First-principles data

Q: What does r2SCAN+U, scaled to measurement give for CdSiN2 in Pna21, no. 33?
A: The photoluminescence (PL) emission energy of divalent manganese from r2SCAN with a Hubbard U correction is 2.28 eV.

Task: estimate the DFT-r2SCAN result for beryllium nitride in R-3c, no. 167.
Answer: compression modulus 221 GPa

Q: What does DFT-r2SCAN give for Ba5LaAu2Sc3O10 in Cmcm, no. 63?
A: The cell volume per atom is 19.2 Å^3/atom.

Q: What does DFT-r2SCAN give for the (010) surface plane of ordered Mg0.5Cd0.5As2 in Pc, no. 7?
A: The E_surf is 0.63 J m-2.

Task: estimate the DFT-r2SCAN result for ScRu3Al2 in P-3m1, no. 164.
Answer: ΔEf -0.64 eV/atom

Q: What does DFT-r2SCAN give for RbMgSb in P63/mmc?
A: The magnetization M is 0.00 μB/atom.

Q: What does HSEsol give for SrSnTe2 in Fd-3m, no. 227?
A: The cell volume per atom is 34.1 Å^3/atom.

Task: estimate the r2SCAN+rVV10 result for LiCa2AsSe in P63/mmc, no. 194.
Answer: compression modulus 51 GPa

Task: estimate the DFT-r2SCAN result for the (001) surface plane of Li4Pt21Cu14 in C2/m, no. 12.
Answer: E_surf 0.90 J m-2

Q: What does DFT-HSE06 give for MgHgSeS in R3m?
A: The computed bandgap is 1.24 eV.

Q: What does DFT-HSE06 give for Ba2Ti3O8 in C2/m, no. 12?
A: The computed bandgap is 4.33 eV.

Task: estimate the DFT-r2SCAN result for Mg4NbRh4Al in Cmmm.
Answer: elastic shear modulus 62 GPa and Young's modulus E 155 GPa

Task: estimate the DFT-r2SCAN result for Sr4TaO6 in R-3c, no. 167.
Answer: cell volume per atom 15.4 Å^3/atom

Task: estimate the r2SCANh result for BaAl2C2 in P-3m1, no. 164.
Answer: ΔEf -0.09 eV/atom

Q: What does DFT-HSE06 give for ordered Hf0.5Zr0.5O2 in Cmmm, no. 65?
A: The computed direct gap Eg^dir is 5.30 eV.

Task: estimate the DFT-r2SCAN result for Hf5BN3 in P3m1.
Answer: density ρ 12.97 g/cm^3, formation energy ΔEcp relative to the most competing phases 117 meV atom⁻¹, E_coh 7.22 eV/atom and density of states at the Fermi level 0.40 per eV per atom